r²SCAN gives monoclinic Y2O3 (space group C2/m) (no spin) a theoretical density of 5.45 g/cm³ and an energy of cohesion of 7.19 eV per atom. Experiment gives Y2O3 (cubic, Ia-3) a cohesive energy of 7.2726 eV per atom (0 K). Experiment gives Y2O3 (monoclinic, C2/m) a density of 5.43 g/cm³.